| crystal | system | theory | remark | isotropic ¹⁴N hyperfine coupling a [MHz] | axial ¹⁴N hyperfine coupling b (A∥ = a + 2b) [MHz] |
|---|---|---|---|---|---|
| wurtzite aluminum nitride | gallium–lithium defect pair (GaAl–LiAl), charge +1, spin 3/2, about Cs symmetry, nucleus: N with 3 Al at 1.87 Å and 1 Li at 2.01 Å, 3.28 Å from the atom with the most spin | r²SCAN on HSE06 geometries | in a test radical the isotropic part was over 25% off the all-electron value | 7.58 | 4.03 |